First-principles data

α-cristobalite SiO₂(101) surface with 4.9 single silanol groups per nm², band of the bend of OH bonded to Si (mixed with the Si-O stretch of OH bonded to Si; motion of the slab's own bonds; the higher in wavenumber of 2 such; 4 modes per cell) at the reacting site before the step O-H* + SiPh(OMe)3 → O-SiPh(OMe)2* + MeOH, lateral cell size 1.6 nm²
functional: r²SCAN+rVV10
relative contribution of the named vibration to the band: 59 %

otherwise H-covered Si(110), band of the wag of SbH2 bonded to Si (mixed with the motion of the slab's own bonds; one mode per cell) at the reacting site after the step SbH3(g) → SbH2* + H* (at two bonded surface atoms (bare Si and bare Si)), 1.3 nm² cell
functional: r²SCAN+rVV10
remark: the product may have lower forms
relative contribution of the named vibration to the band: 74 %